According to PBEsol (partly with r2SCAN force constants) + T-matrix and Boltzmann transport, Be on Al's site in α-Al2O3 [R-3c] (charge +3, Be relaxed off the site, no free-carrier scattering, 1e20 defects/cm³) (remark: the same calculation in r2SCAN missed its lab check on dopants that give free carriers; the defect's scattering is probably a little low) has a mode-averaged phonon-defect scattering rate at 2 THz with only the interatomic force constants (IFCs) perturbed of 2.0 ns⁻¹, a mode-averaged phonon-defect scattering rate at 3 THz with only the interatomic force constants (IFCs) perturbed of 12 ns⁻¹, a mode-averaged phonon-defect scattering rate at 4 THz with only the interatomic force constants (IFCs) perturbed of 110 ns⁻¹, a mode-averaged phonon-defect scattering rate at 6 THz with only the interatomic force constants (IFCs) perturbed of 180 ns⁻¹, a mode-averaged phonon-defect scattering rate at 8 THz with only the interatomic force constants (IFCs) perturbed of 210 ns⁻¹ and a mode-averaged phonon-defect scattering rate at 12 THz with only the interatomic force constants (IFCs) perturbed of 240 ns⁻¹. According to vdW-DF2, TiBr<sub>4</sub> adsorbed on the clean RuAl(110) surface (1.00 intact molecules per nm²) (remark: the same calculation in r2SCAN+rVV10 missed its lab check; partly dissociated, with a bond stretched by over 18%; at best metastable, as a reacted form is lower in r2SCAN+rVV10) has an adsorption energy E<sub>ads</sub> (negative = exothermic) of -2.03 eV. According to r2SCAN + defect scattering theory, substitutional N (N_Si) in the off-centre configuration in titanium disilicide [Cmcm] (Si 4c site with nearest-neighbor Si at 2.51 Å) (remark: not checked against measurements; another form has nearly the same energy) has an orientationally averaged specific residual resistivity (dilute limit) of 103 μΩ cm per at.%, a residual resistivity increase per at.% of defects along [100], dilute limit of 65.7 μΩ cm per at.%, a b-axis residual resistivity per atomic percent in the dilute limit of 182 μΩ cm per at.% and a Δρ<sub>0</sub>,c per at.% in the dilute limit of 60.4 μΩ cm per at.%. At the ωB97M-V//ωB97X-D3(BJ) level, the EI fragmentation CoH(CO)<sub>4</sub> + e⁻ → [CO]⁺ + CoH(CO)<sub>3</sub> + 2e⁻ (gas phase) (remark: not checked against measurements) shows a 0 K thermochemical threshold energy of 15.56 eV. According to r2SCAN+rVV10, an inhibitor layer of phenylphosphonic acid (bound by PhPO3H2 + OH* → PC6H6O3* + H2O) on a-SiO<sub>2</sub> (4.1 OH/nm²) (1.45 nm² supercell, coverage of 0.7 molecules/nm²) (remark: one patch of a glass that a learned potential made; the slab has a lower form) has a highest occupied Kohn-Sham eigenvalue of the slab, measured from the vacuum level of -6.94 eV and a lowest unoccupied state of the slab, referenced to vacuum of -1.92 eV. According to detailed balance with unit sticking on r2SCAN+rVV10//rev-vdW-DF2, RhF<sub>5</sub>/RhAl(110) with mixed Al/Rh termination (remark: the same calculation in rev-vdW-DF2 missed its lab check on binding energies) has a log10(k<sub>d</sub>/s⁻¹) for desorption at 200 °C of -66.5, a log10(k<sub>d</sub>/s⁻¹) for desorption at 300 °C of -52.0 and a log10(k<sub>d</sub>/s⁻¹) for desorption at 400 °C of -41.9. At the ωB97M-V//ωB97X-D3(BJ) level, the gas-phase dissociative electron attachment e⁻ + GeHMeCl → GeHMe + Cl⁻ (remark: not checked against measurements) shows a 0 K thermochemical threshold energy of -0.52 eV. According to harmonic transition-state theory on r2SCAN+rVV10//rev-vdW-DF2, the reaction Co(tmeda)(C2H5)Cl* → Co(tmeda)Cl* + C2H5* on Al/Co-terminated CoAl(110) (tmeda: tetramethylethylenediamine) (remark: the same calculation in rev-vdW-DF2 missed its lab check on barriers; the energy of spin polarization is rev-vdW-DF2's; the program warned about an electronic state; may be too high, as its change with spin is borrowed; a lower path, on which other bonds change too, may exist; no saddle, as the path falls straight to the products; the slab's lower magnetic state isn't used) has a log10 of the rate constant of the forward reaction in s⁻¹ at 200 °C of 7.4, a log10 of the rate constant of the forward reaction in s⁻¹ at 300 °C of 8.5 and a log10 of the rate constant of the forward reaction in s⁻¹ at 400 °C of 9.2. At the r2SCAN+rVV10 level, the band of the symmetric C-H stretch of CH3 bonded to N (the lower in wavenumber of 2 such; 2 modes per cell) at the reacting site after the step Ge-H* + Hf(NEtMe)4 → Ge-Hf(NEtMe)3* + HNEtMe on H-terminated Ge(100)-(2×1) (one H per dimer atom) (simulation cell of 1.3 nm²) (remark: the product may have lower forms) shows an ω<sub>harm</sub> (intensity-weighted mean) of 2907 cm⁻¹, an anharmonicity-corrected wavenumber (Morse model) of 2774 cm⁻¹ and a ν̃_harm with H replaced by ²H of 2087 cm⁻¹. According to HSE06 on r2SCAN geometries, a Ga atom (bonded to 5 O; to 6 O without the defect; 3.64 Å from the defect) at an O vacancy holding one H (charge -1; as H on metal; the missing O was bonded to 4 In; nearest metals In at 2.0 Å, In at 2.1 Å, In at 2.2 Å, In at 2.8 Å and Ga at 3.3 Å) in amorphous InGaO_x (In/Ga = 1/2) (remark: such values missed their lab check; a learned potential made the glass; metals trap two of the electrons, and in HSE06 such forms are almost never as stable as charge +1) has a quadrupole interaction constant C_Q of the ⁷¹Ga nucleus of -30.9 MHz. At the DFT (LDA) level, Ruddlesden-Popper-type Ba<sub>3</sub>Hf<sub>2</sub>O<sub>7</sub> ((001) film at +2% biaxial strain, space group Cmcm, the ideal Ruddlesden-Popper cell's axes a ≤ b) (remark: the same calculation in PBEsol on the r2SCAN+rVV10 structure missed its lab check; functionals give different space groups) shows an electronic dielectric constant along a of 4.50, an ε^∞_bb of 4.50 and an electronic (ion-clamped) permittivity along c of 4.60. According to DFT-PBEsol, t-ZrO<sub>2</sub>:Cd (P42/nmc) with 6.25% Cd on the cation sublattice and 3.12% charge-compensating V_O on the O sublattice (fully relaxed Zr<sub>30</sub>Cd<sub>2</sub>O<sub>62</sub> supercell, one special quasi-random structure) (remark: the same calculation in r2SCAN+rVV10 missed its lab check) has a relative energy (polar Pca2_1 phase = 0) of -8.5 meV per formula unit.